Hf3Zr3C4N2 (P-3m1) | r2SCAN+D3(BJ)-ATM | electronic density of states near the Fermi level (within about 0.4 eV) 0.177 states/eV per atom
Sr2Ni3AuSb4 (C222), point defect Si_Sb (site 1 of 3), 1 in 12 | DFT-PBEsol | electronic density of states near the Fermi level (within about 0.4 eV) 0.491 states/eV per atom
Ta2VW3 (P4/mmm), neutral point defect O_i, 24-atom cell | r2SCAN+rVV10 | electronic density of states near the Fermi level (within about 0.4 eV) 0.573 states/eV per atom
cubic Laves phase NbCo2 | DFT (LDA) | electronic density of states near the Fermi level (within about 0.4 eV) 1.453 states/eV per atom
EuBi2O4Br (P4/mmm), point defect Ca_Eu, 1 in 4 | DFT-r2SCAN | electronic density of states near the Fermi level (within about 0.4 eV) 0.323 states/eV per atom | spin polarization ratio near the Fermi energy 69.81 % | net spin magnetic moment per cell 17.02 μB | maximum site-projected spin moment 6.005 μB
Pt4Al3In3 (Cm) | DFT (LDA) | electronic density of states near the Fermi level (within about 0.4 eV) 0.207 states/eV per atom
La2Ni4GeSi3 (P-4m2) | MVS | electronic density of states near the Fermi level (within about 0.4 eV) 0.619 states/eV per atom
La6Pd9Au3SiSb11 (C222) | optB88-vdW | electronic density of states near the Fermi level (within about 0.4 eV) 0.387 states/eV per atom
TaRhP (P31m), neutral point defect C_i, 27-atom cell | DFT-HSE06 (remark: doubtful: the average over energy may be far from the value at the Fermi level itself, and can even change the other way) | electronic density of states near the Fermi level (within about 0.4 eV) 0.331 states/eV per atom
fcc Au, point defect Rh_Au, 1 in 27 | DFT (LDA) (remark: doubtful) | electronic density of states near the Fermi level (within about 0.4 eV) 0.316 states/eV per atom
YZrSb (I4/mmm), neutral point defect V_Zr, 30-atom cell | mBEEF | electronic density of states near the Fermi level (within about 0.4 eV) 0.919 states/eV per atom
Ti6CoGa2 (P-62m), neutral point defect H_i, 27-atom cell | r2SCAN+rVV10 | electronic density of states near the Fermi level (within about 0.4 eV) 1.019 states/eV per atom
La3GeSe2 (Immm) | DFT-PBEsol | electronic density of states near the Fermi level (within about 0.4 eV) 0.386 states/eV per atom
V3Mo3Sn2 (R32), neutral point defect Vac_V, 32-atom cell | DFT-PBEsol | electronic density of states near the Fermi level (within about 0.4 eV) 0.711 states/eV per atom
Sr2Pd4Zn3In (P-4m2), neutral Sr vacancy, 30-atom cell | DFT-r2SCAN | electronic density of states near the Fermi level (within about 0.4 eV) 0.352 states/eV per atom
HfPdTe4 (P-3m1) | OFR2 (remark: doubtful) | electronic density of states near the Fermi level (within about 0.4 eV) 0.373 states/eV per atom
MnRhSi (Pnma), Au substituting for Rh, 1 in 8 | DFT-r2SCAN | electronic density of states near the Fermi level (within about 0.4 eV) 0.368 states/eV per atom | spin polarization ratio near the Fermi energy -34.57 % | net spin magnetic moment per cell 30.27 μB | maximum site-projected spin moment 3.915 μB
RuSnPb (Ima2) | DFT-PBEsol | electronic density of states near the Fermi level (within about 0.4 eV) 0.764 states/eV per atom | G_Hill 56.92 GPa | E_VRH 147.4 GPa | Γ-point frequency of the computational cell's topmost phonon branch 206.7 cm⁻¹ | mixing energy relative to RuSn2 and RuPb2 in the I4/mcm structure 16.16 meV/atom | Poisson's ratio (Hill) 0.295
Ca4MgAg (P4/mmm) | DFT-HSE06 | electronic density of states near the Fermi level (within about 0.4 eV) 0.736 states/eV per atom
La2Au3ZnGa4 (P-4m2) | r2SCAN+SOC | electronic density of states near the Fermi level (within about 0.4 eV) 0.433 states/eV per atom
L12 Fe3Al | DFT (LDA) | electronic density of states near the Fermi level (within about 0.4 eV) 0.988 states/eV per atom | spin polarization ratio near the Fermi energy -19.55 % | maximum site-projected spin moment 2.000 μB [lab value: Fe3Al (ordered bcc, Fm-3m): ordered moment 2.14 μB (for Fe, Fe site with eight Fe neighbours)]
ScTiPd6 (P4/mmm), point defect Ag_Pd (next to 8 Pd and 4 Ti), 1 in 24 | DFT-r2SCAN (remark: doubtful) | electronic density of states near the Fermi level (within about 0.4 eV) 0.394 states/eV per atom
Sr3BiO6 (R-3) | DFT-r2SCAN | electronic density of states near the Fermi level (within about 0.4 eV) 1.109 states/eV per atom
ScTaCr4 (F-43m), neutral point defect V_Cr, 24-atom cell | DFT (LDA) | electronic density of states near the Fermi level (within about 0.4 eV) 0.972 states/eV per atom